Simulation summary

1. Y4CoIrPd in P2/m: HSEsol+SOC theoretical band-gap energy 0.00 eV
2. BeZnSi2As4 in I-4: HSEsol theoretical band-gap energy 1.71 eV
3. tetragonal CuV in P4/mmm, no. 123, same cell size and shape as VNi: HISS theoretical band-gap energy 0.00 eV
4. tetragonal CoF₃K in P4/mmm, no. 123, under uniaxial strain of +1.5% in the [001] direction, other dimensions fixed: PBEsol theoretical band-gap energy 0.00 eV
5. tetragonal Hf₅RhRu₄ in P4/mmm, no. 123, +2% biaxial strain in (001), no Poisson relaxation: r2SCAN theoretical band-gap energy 0.00 eV
6. cubic MoSe₃Sr in Pm-3m, no. 221: HSE06 theoretical band-gap energy 0.00 eV
7. Pt2ZnGa2 in P-3m1: HISS+SOC theoretical band-gap energy 0.00 eV
8. rhombohedral Ru₃Te₂ in R32, no. 155: HSE06 theoretical band-gap energy 0.00 eV
9. tetragonal Br₅STaTl₂ in I4mm, no. 107: r2SCAN theoretical band-gap energy 1.90 eV
10. orthorhombic B₂Co₃Fe in Fmm2, no. 42: PBEsol+DMFT theoretical band-gap energy 0.00 eV
11. monoclinic O₂Se in C2/c, no. 15: rMS-RPBEl theoretical band-gap energy 2.93 eV
12. cubic HLuO in F-43m, no. 216: PBEsol+D3(BJ) theoretical band-gap energy 3.44 eV
13. monoclinic C₄NbTa₇ in Pm, no. 6: PBEsol theoretical band-gap energy 0.00 eV
14. monoclinic Cd₃Hg₃Se₂Te₄ in Cm, no. 8: optPBE-vdW theoretical band-gap energy 0.00 eV
15. triclinic C₈H₁₆N₂O₈S₂ in P-1, no. 2, -1% strain applied along the [001] axis: HSE06+D3 theoretical band-gap energy 4.80 eV
16. triclinic C₆H₁₆CoN₁₀O₈ in P-1, no. 2, under biaxial strain of +3.6% in the (001) plane: r2SCAN0 theoretical band-gap energy 6.42 eV